Simulation summary

delafossite CuScO2 (R-3m), temperature: 300
functional: Boltzmann equation in the hybrid HSE06
average κ_L at room temperature (HSE06, BTE): 32.38 W m⁻¹ K⁻¹
LTC in the most thermally resistive direction at room temperature from the phonon Boltzmann equation at the HSE06 level: 24.99 W m⁻¹ K⁻¹
max-to-min anisotropy ratio of the phonon thermal conductivity at room temperature from HSE06 BTE calculations: 1.89
average phonon linewidth as a percentage of frequency at room temperature from a BTE calculation at the HSE06 level: 1.20 %
coherence (tunnelling) conductivity normalised to total κ_L at room temperature (HSE06 + BTE): 0.00 %

CdTlSbS3 (Pmn21), temperature: 300
functional: Boltzmann equation in the hybrid HSE06
average κ_L at room temperature (HSE06, BTE): 0.42 W m⁻¹ K⁻¹
LTC in the most thermally resistive direction at room temperature from the phonon Boltzmann equation at the HSE06 level: 0.32 W m⁻¹ K⁻¹
max-to-min anisotropy ratio of the phonon thermal conductivity at room temperature from HSE06 BTE calculations: 1.64
mean phonon Γ/ω (HSE06, 300 K): 5.5 %
proportion of κ_lat carried by interband phonon tunnelling at room temperature in HSE06: 32 %